Computed values

Formula  System  Theory  Remark  Average QTAIM atomic charge of Hf [e]  Average QTAIM atomic charge of Zr [e]  Average QTAIM atomic charge of O [e]  Average QTAIM atomic charge of N [e]
monoclinic (P21/c) Hf0.5Zr0.5O2 with N on 3.12% of the anion sites and compensating vacancies on 1.56% of the O sites  clamped to the polar phase's (111) plane at -2% biaxial strain, in its own lowest orientation, one quasi-random Hf16Zr16O61N2 cell  r²SCAN+rVV10  the monoclinic phase is strongly distorted  2.71  2.67  -1.35  -1.75